Crystal, System, Functional, Remark, Result
process S(O)2(OH)(OOH) + GeH(OH)2(GeH3) → H2SO4 + GeH(OH)2(OGeH3) in the aqueous phase, "solutes in molecular (undissociated) form, 1 M in pure water, implicit solvation only", LC-ωPBE-D3(BJ)/SMD//B3LYP-D4, checked against only a few measurements, ΔG_rxn at 25 °C -398.4 kJ/mol
the aqueous reaction H2O + SiH2(OH)(GeH3) → SiH(OH)2(GeH3) + H2, "undissociated molecules at 1 mol/L in pure water, no explicit solvent", ωB97M-V/SMD//B3LYP-D4, checked against only a few measurements, ΔG_rxn at 25 °C -80.2 kJ/mol; ΔrE (electronic) -68.7 kJ/mol
conversion of HF + Si(OH)3(Si(SiH3)3) to SiF(OH)3 + SiH(SiH3)3 in water, "solutes in molecular (undissociated) form, 1 M in pure water, implicit solvation only", DLPNO-CCSD(T)/CBS//B3LYP-D4 plus ωB97M-V/SMD solvation, checked against only a few measurements; the continuum hydrates HF too weakly, ΔG_rxn at 25 °C -145.9 kJ/mol
process HF + GeF(OH)(SiH3)2 → GeF2(OH)(SiH3) + SiH4 in the aqueous phase, "solutes in molecular (undissociated) form, 1 M in pure water, implicit solvation only", DLPNO-CCSD(T)/CBS//B3LYP-D4 plus ωB97M-V/SMD solvation, checked against only a few measurements; the continuum hydrates HF too weakly, ΔG_rxn at 25 °C -59.9 kJ/mol
process Br2 + GeH2(SiH3)2 → SiH3Br + GeH2Br(SiH3) in the aqueous phase, "solutes in molecular (undissociated) form, 1 M in pure water, implicit solvation only", r2SCAN-D4/SMD//B3LYP-D4, checked against only a few measurements, ΔG_rxn at 25 °C -250.1 kJ/mol
the aqueous reaction H2O + Hf(OH)3(NHHf(OH)3) → Hf(OH)3(NH2) + Hf(OH)4, "undissociated molecules at 1 mol/L in pure water, no explicit solvent", ωB97M-V/SMD//B3LYP-D4, checked against only a few measurements, ΔG_rxn at 25 °C -64.7 kJ/mol; ΔrE (electronic) -34.8 kJ/mol
the aqueous reaction H3PO4 + Si(OH)3(NHSiF3) → Si(OH)3(NH2) + SiF3(OP(O)(OH)2), "undissociated molecules at 1 mol/L in pure water, no explicit solvent", ωB97M-V/C-PCM//B3LYP-D4, checked against only a few measurements, ΔG_rxn at 25 °C -9.8 kJ/mol
conversion of H2O + Si(OH)3(Si(SiH3)3) to Si(OH)4 + SiH(SiH3)3 in water, "solutes in molecular (undissociated) form, 1 M in pure water, implicit solvation only", DLPNO-CCSD(T)/CBS//B3LYP-D4 plus ωB97M-V/SMD solvation, checked against only a few measurements, ΔG_rxn at 25 °C -110.8 kJ/mol
aqueous reaction CH3C(O)OOH + H12Si6 (SMILES [SiH2]1[SiH2][SiH2][SiH2][SiH2][SiH2]1) → CH3COOH + H12OSi6 (SMILES O1[SiH2][SiH2][SiH2][SiH2][SiH2][SiH2]1), "solutes in molecular (undissociated) form, 1 M in pure water, implicit solvation only", PBE0-D3(BJ)/SMD//B3LYP-D4, checked against only a few measurements, ΔG_rxn at 25 °C -451.8 kJ/mol
process Br2 + Cd(OH)(SeH)(H2O)2 → CdBr(OH)(H2O)2 + SeHBr in the aqueous phase, "solutes in molecular (undissociated) form, 1 M in pure water, implicit solvation only", ωB97M-V/SMD//B3LYP-D4, checked against only a few measurements, ΔG_rxn at 25 °C -114.0 kJ/mol; ΔrE (electronic) -113.8 kJ/mol
H3PO4 + Hf(OH)(OSiH3)3 → P(O)(OH)2(OHf(OH)(OSiH3)2) + SiH3(OH) in water, "solutes in molecular (undissociated) form, 1 M in pure water, implicit solvation only", ωB97M-V/SMD//B3LYP-D4, checked against only a few measurements, ΔG_rxn at 25 °C -4.2 kJ/mol; ΔrE (electronic) -14.5 kJ/mol
process HF + Si(OH)3(SiH2PH2) → SiF(OH)3 + SiH3(PH2) in the aqueous phase, "solutes in molecular (undissociated) form, 1 M in pure water, implicit solvation only", r2SCAN-D4/SMD//B3LYP-D4, checked against only a few measurements; the continuum hydrates HF too weakly, ΔG_rxn at 25 °C -157.1 kJ/mol
H3PO4 + GeF2(OH)(OSiH3) → P(O)(OH)2(OGeF2(OH)) + SiH3(OH) in water, "solutes in molecular (undissociated) form, 1 M in pure water, implicit solvation only", LC-ωPBE-D3(BJ)/SMD//B3LYP-D4, checked against only a few measurements, ΔG_rxn at 25 °C 15.8 kJ/mol
process HOCl + SiH2(GeH3)2 → HCl + SiH(OH)(GeH3)2 in the aqueous phase, "solutes in molecular (undissociated) form, 1 M in pure water, implicit solvation only", ωB97M-V/SMD//B3LYP-D4, checked against only a few measurements, ΔG_rxn at 25 °C -316.8 kJ/mol; ΔrE (electronic) -323.5 kJ/mol
process SiH2(NH2)2 + H2O → SiH(OH)(NH2)2 + H2 in the aqueous phase, "solutes in molecular (undissociated) form, 1 M in pure water, implicit solvation only", LC-ωPBE-D3(BJ)/SMD//B3LYP-D4, checked against only a few measurements, ΔG_rxn at 25 °C -84.9 kJ/mol
process HOCl + Si(OH)2(SiH3)2 → HCl + Si(OH)2(SiH3)(OSiH3) in the aqueous phase, "solutes in molecular (undissociated) form, 1 M in pure water, implicit solvation only", PBE0-D3(BJ)/SMD//B3LYP-D4, checked against only a few measurements, ΔG_rxn at 25 °C -435.6 kJ/mol
process NH2OH + SiH(OH)(SiH3)2 → SiH(OH)(ONH2)(SiH3) + SiH4 in the aqueous phase, "solutes in molecular (undissociated) form, 1 M in pure water, implicit solvation only", ωB97M-V/C-PCM//B3LYP-D4, checked against only a few measurements, ΔG_rxn at 25 °C -102.8 kJ/mol
process HF + Cd(OH)(SeH)(H2O)2 → CdF(OH)(H2O)2 + SeH2 in the aqueous phase, "solutes in molecular (undissociated) form, 1 M in pure water, implicit solvation only", DLPNO-CCSD(T)/CBS//B3LYP-D4 plus ωB97M-V/SMD solvation, checked against only a few measurements; the continuum hydrates HF too weakly, ΔG_rxn at 25 °C 45.9 kJ/mol
process Br2 + Cd(OH)(TeH)(H2O)2 → TeHBr + CdBr(OH)(H2O)2 in the aqueous phase, "solutes in molecular (undissociated) form, 1 M in pure water, implicit solvation only", ωB97M-V/C-PCM//B3LYP-D4, checked against only a few measurements, ΔG_rxn at 25 °C -140.0 kJ/mol
the aqueous reaction H2O + Cd(OH)(SeH)(H2O)2 → Cd(OH)2(H2O)2 + SeH2, "undissociated molecules at 1 mol/L in pure water, no explicit solvent", PBE0-D3(BJ)/SMD//B3LYP-D4, checked against only a few measurements, ΔG_rxn at 25 °C 94.0 kJ/mol
process Br2 + Al(OH)2(AsH2)(H2O) → AsH2Br + AlBr(OH)2(H2O) in the aqueous phase, "solutes in molecular (undissociated) form, 1 M in pure water, implicit solvation only", r2SCAN-D4/SMD//B3LYP-D4, checked against only a few measurements, ΔG_rxn at 25 °C -264.3 kJ/mol
the aqueous reaction H2O2 + GeF3(NH2) → NH3 + GeF3(OOH), "undissociated molecules at 1 mol/L in pure water, no explicit solvent", LC-ωPBE-D3(BJ)/SMD//B3LYP-D4, checked against only a few measurements, ΔG_rxn at 25 °C 38.2 kJ/mol
process H2O2 + Sn(OH)3(NHSnF3) → SnF3(OOH) + Sn(OH)3(NH2) in the aqueous phase, "solutes in molecular (undissociated) form, 1 M in pure water, implicit solvation only", ωB97M-V/C-PCM//B3LYP-D4, checked against only a few measurements, ΔG_rxn at 25 °C 25.7 kJ/mol
process SiF3(NHCH3) + H2O → CH3(NH2) + SiF3(OH) in the aqueous phase, "solutes in molecular (undissociated) form, 1 M in pure water, implicit solvation only", ωB97M-V/SMD//B3LYP-D4, checked against only a few measurements, ΔG_rxn at 25 °C -38.4 kJ/mol; ΔrE (electronic) -28.3 kJ/mol
the aqueous reaction S(O)2(OH)(OOH) + SiH2(OH)(GeH3) → H2SO4 + SiH2(OH)(OGeH3), "undissociated molecules at 1 mol/L in pure water, no explicit solvent", ωB97M-V/SMD//B3LYP-D4, checked against only a few measurements, ΔG_rxn at 25 °C -483.7 kJ/mol; ΔrE (electronic) -488.9 kJ/mol
the aqueous reaction CH3C(O)OOH + H16GeOSi9 (SMILES [OH][Ge]12[SiH2][SiH]3[SiH2][SiH]([SiH2][SiH]([SiH2]3)[SiH2]1)[SiH2]2) → CH3COOH + H16GeO2Si9 (SMILES [OH][Ge]12[O][SiH2][SiH]3[SiH2][SiH]([SiH2][SiH]([SiH2]3)[SiH2]1)[SiH2]2), "undissociated molecules at 1 mol/L in pure water, no explicit solvent", r2SCAN-D4/SMD//B3LYP-D4, checked against only a few measurements, ΔG_rxn at 25 °C -407.9 kJ/mol
aqueous reaction H3PO4 + Zn(OH)(SeH)(H2O)2 → Zn(OH)(OP(O)(OH)2)(H2O)2 + SeH2, "solutes in molecular (undissociated) form, 1 M in pure water, implicit solvation only", LC-ωPBE-D3(BJ)/SMD//B3LYP-D4, checked against only a few measurements, ΔG_rxn at 25 °C -11.6 kJ/mol
process HF + AlCl2(AsH2)(H2O) → AsH3 + AlFCl2(H2O) in the aqueous phase, "solutes in molecular (undissociated) form, 1 M in pure water, implicit solvation only", LC-ωPBE-D3(BJ)/SMD//B3LYP-D4, checked against only a few measurements; the continuum hydrates HF too weakly, ΔG_rxn at 25 °C -125.2 kJ/mol
aqueous transformation of the reactants HF and Al(OH)2(OAlCl2(H2O))(H2O) into the products AlFCl2(H2O) and Al(OH)3(H2O), "solutes in molecular (undissociated) form, 1 M in pure water, implicit solvation only", DLPNO-CCSD(T)/CBS//B3LYP-D4 plus ωB97M-V/SMD solvation, checked against only a few measurements; the continuum hydrates HF too weakly, ΔG_rxn at 25 °C -15.3 kJ/mol
the aqueous reaction H2O + H16GeSi9 (SMILES [SiH2]1[SiH]2[SiH2][SiH]3[SiH2][SiH]1[SiH2][GeH]([SiH2]2)[SiH2]3) → H18GeOSi9 (SMILES O[SiH2][SiH]1[SiH2][SiH]2[SiH2][GeH2][SiH2][SiH]([SiH2]1)[SiH2]2), "undissociated molecules at 1 mol/L in pure water, no explicit solvent", r2SCAN-D4/SMD//B3LYP-D4, checked against only a few measurements, ΔG_rxn at 25 °C -9.9 kJ/mol
process HF + SiF3(SbH2) → SiF4 + SbH3 in the aqueous phase, "solutes in molecular (undissociated) form, 1 M in pure water, implicit solvation only", ωB97M-V/C-PCM//B3LYP-D4, checked against only a few measurements, ΔG_rxn at 25 °C -104.3 kJ/mol
the aqueous reaction HBr + Cd(OH)(TeH)(H2O)2 → CdBr(OH)(H2O)2 + TeH2, "undissociated molecules at 1 mol/L in pure water, no explicit solvent", DLPNO-CCSD(T)/CBS//B3LYP-D4 plus ωB97M-V/SMD solvation, checked against only a few measurements, ΔG_rxn at 25 °C -32.7 kJ/mol